First-principles data

| compound | space group | theory | remark | result |
|---|---|---|---|---|
| SrCaPt3Cu | R3m | r²SCAN | - | density 11.46 g/cm³; mean distance to the nearest neighbour 2.794 Å; mean distance from Ca to its 16 nearest neighbours 3.214 Å; mean distance from Sr to its 16 nearest neighbours 3.215 Å |
| Au2In | Fd-3m | r²SCAN | - | density 13.81 g/cm³; mean distance to the nearest neighbour 2.946 Å; lattice constant a 7.879 Å; mean distance from the Au site to its 6 nearest neighbours 2.786 Å |
| In2Al3As3Bi2 | R3m, #160 | r²SCAN | - | density 5.550 g/cm³; mean distance to the nearest neighbour 2.599 Å; lattice constant a 4.289 Å; lattice constant c 53.70 Å; mean distance from the Bi site to its 4 nearest neighbours 2.781 Å |
| ScCo3C | Pm-3m, #221 | r²SCAN | - | density 7.181 g/cm³; mean distance to the nearest neighbour 2.047 Å; lattice constant a 3.781 Å; mean distance from the Co site to its 2 nearest neighbours 1.891 Å |
| BeCd3Te4 | Amm2, #38 | r²SCAN | - | density 5.584 g/cm³; mean distance to the nearest neighbour 2.653 Å; lattice constant a 4.459 Å; lattice constant b 8.964 Å; lattice constant c 12.75 Å; mean distance from the Be site to its 4 nearest neighbours 2.557 Å |
| Co3PtAl4 | R3, #146 | r²SCAN | - | density 7.835 g/cm³; mean distance to the nearest neighbour 2.402 Å; lattice constant a 6.603 Å; lattice constant c 8.079 Å; mean distance from Pt to its 7 nearest neighbours 2.538 Å; mean distance from Co to its 7 nearest neighbours 2.491 Å |
| Ba2SrRuS6 | I4/m, #87 | GGA-PBEsol | - | density 4.538 g/cm³; mean distance to the nearest neighbour 2.531 Å; lattice constant a 6.475 Å; lattice constant c 11.45 Å; mean distance from the S site to its first shell of neighbours 2.331 Å |
| Ac2Lu2Te5S | Cm | HSE | - | density 7.444 g/cm³; mean distance to the nearest neighbour 2.998 Å; lattice constant a 13.96 Å; lattice constant b 4.297 Å; lattice constant c 10.97 Å; β of the conventional cell 92.15 ° |
| Mg2TiCd | P4/mmm, #123 | r²SCAN | not the ground state | density 4.318 g/cm³; mean distance to the nearest neighbour 3.047 Å; lattice constant a 4.325 Å; lattice constant c 4.295 Å; mean distance from the Cd site to its 12 nearest neighbours 3.051 Å |
| Ge5C | P-3m1, #164 | r²SCAN | - | density 5.423 g/cm³; mean distance to the nearest neighbour 2.227 Å; lattice constant a 3.762 Å; lattice constant c 18.75 Å; mean distance from the C site to its 4 nearest neighbours 2.188 Å |
| SrAgSn | Imm2, #44 | r²SCAN | - | density 6.379 g/cm³; mean distance to the nearest neighbour 3.034 Å; lattice constant a 4.946 Å; lattice constant b 7.760 Å; lattice constant c 8.525 Å; mean distance from the Sn site to its 4 nearest neighbours 2.937 Å |
| MoGe | P2_13, #198 | r²SCAN | - | density 9.117 g/cm³; mean distance to the nearest neighbour 2.488 Å; lattice constant a 4.971 Å; mean distance from the Mo site to its 13 nearest neighbours 2.844 Å |